First-principles data

amorphous SiO₂ surface with 4.1 OH groups per nm², band of the umbrella of SiH3 bonded to O (one mode per cell) at the reacting site after the step O-H* + SiH3(NiPr2) → O-SiH3* + HNiPr2, supercell cross-section 1.5 nm² / GGA-PBEsol (remark: not checked against measurements; one small patch, and a learned potential made the glass; the product may have lower forms; rough, from few k-points) / sum of the two in-plane components of the infrared intensity per cell 400 km/mol
otherwise bare Si(001)-2×1, band of the antisymmetric Ge-Si stretch of SiH bonded to two Ge and Si (mixed with the motion of the slab's own bonds; one mode per cell) at the reacting site after the step SiH2* → SiH* + H* (bridging neighbouring atoms of two dimers in one row (Ge and Ge)), supercell cross-section 2.4 nm² / GGA-PBEsol (remark: not checked against measurements; the product may have lower forms; rough, from few k-points) / sum of the two in-plane components of the infrared intensity per cell 56 km/mol